| Formula | Space group | Case | Functional | Remark | (0/−1) acceptor level above the valence band [eV] | (0/−1) acceptor level below the conduction band [eV] |
|---|---|---|---|---|---|---|
| AlVO4 (aluminium orthovanadate) | C2/m | Si at the vanadium position | r2SCAN with HSE06 band edges | further charges may be stable | 1.57 | 2.30 |